First-principles data

We ran r2SCAN on Co3Ge [Pm-3m] and found that its ε″ (interband, 0.5 eV) is 34, its ε″ (interband, 0.75 eV) is 32, its ε″ (interband, 1 eV) is 32, its ε″ (interband, 1.25 eV) is 19, its ε″ (interband, 1.5 eV) is 21 and its ε″ (interband, 2 eV) is 17. When C5Ca4CuNi2 [C2/m] is calculated with r2SCAN, the ε″ (interband, 0.5 eV) is 13, the ε″ (interband, 0.75 eV) is 8.9, the ε″ (interband, 1 eV) is 7.8, the ε″ (interband, 1.25 eV) is 8.3, the ε″ (interband, 1.5 eV) is 9.9 and the ε″ (interband, 2 eV) is 6.6. We ran r2SCAN on Cu5NiPd4 [P4/mmm] and found that its ε″ (interband, 0.5 eV) is 40, its ε″ (interband, 0.75 eV) is 34, its ε″ (interband, 1 eV) is 35, its ε″ (interband, 1.25 eV) is 30, its ε″ (interband, 1.5 eV) is 27 and its ε″ (interband, 2 eV) is 18. We ran r2SCAN on Ca2Ga2Rh5Sb [P4/mbm] and found that its ε″ (interband, 0.5 eV) is 43, its ε″ (interband, 0.75 eV) is 22, its ε″ (interband, 1 eV) is 23, its ε″ (interband, 1.25 eV) is 27, its ε″ (interband, 1.5 eV) is 26 and its ε″ (interband, 2 eV) is 17. When Ag2As2Pd3 [C2/m] is calculated with r2SCAN, the ε″ (interband, 3 eV) is 10 and the ε″ (interband, 5 eV) is 7.1. We ran r2SCAN on P2Pt2Sr [P4/nmm] and found that its ε″ (interband, 0.5 eV) is 32, its ε″ (interband, 0.75 eV) is 23, its ε″ (interband, 1 eV) is 18, its ε″ (interband, 1.25 eV) is 24, its ε″ (interband, 1.5 eV) is 19 and its ε″ (interband, 2 eV) is 11. We ran r2SCAN on Y3ScCu4 [P4/mmm] and found that its ε″ (interband, 3 eV) is 6.7 and its ε″ (interband, 5 eV) is 8.1. When HfVZn4 [F-43m] is calculated with r2SCAN, the ε″ (interband, 0.5 eV) is 28, the ε″ (interband, 0.75 eV) is 36, the ε″ (interband, 1 eV) is 26, the ε″ (interband, 1.25 eV) is 20, the ε″ (interband, 1.5 eV) is 26 and the ε″ (interband, 2 eV) is 31. We ran r2SCAN on Au2HfRh [Cmcm] and found that its ε″ (interband, 0.5 eV) is 25, its ε″ (interband, 0.75 eV) is 25, its ε″ (interband, 1 eV) is 28, its ε″ (interband, 1.25 eV) is 27, its ε″ (interband, 1.5 eV) is 26 and its ε″ (interband, 2 eV) is 24. When Pd2SrZr [P4/mmm] is calculated with r2SCAN, the ε″ (interband, 3 eV) is 6.3 and the ε″ (interband, 5 eV) is 10. We ran r2SCAN on Fe5W [F-43m] and found that its ε″ (interband, 3 eV) is 22 and its ε″ (interband, 5 eV) is 10. We ran r2SCAN on Au2Hf3NiZn3 [P-62m] and found that its ε″ (interband, 3 eV) is 12 and its ε″ (interband, 5 eV) is 9.7.